ZrWN2 (C2/m), (110) slab | r2SCAN meta-GGA | work function 2.9 eV
Y2HfH7 (P-3m1), (01-11) surface | r2SCAN meta-GGA | work function 2.9 eV
InSn2As (Pmmn), (110) surface | r²SCAN+rVV10 | work function 4.3 eV
Mn4Ge (I4/m), (121) slab | r2SCAN meta-GGA | work function 4.3 eV